Calculated properties

CuPt (P4/mmm, tetragonal), 1 + 1 superlattice by RPBE => calculated band gap 0.00 eV
YCl, 2D sheet, two layers, turned 180°, Cl over Y by vdW-DF2 => calculated band gap 0.00 eV
Zr2Ti2NbWN6 (P3m1, trigonal), 1 + 1 superlattice by DFT (r2SCAN) => calculated band gap 0.00 eV
SnPbGe2P2As2 (Cm, monoclinic), 1 + 1 superlattice by DFT-PBEsol => calculated band gap 0.00 eV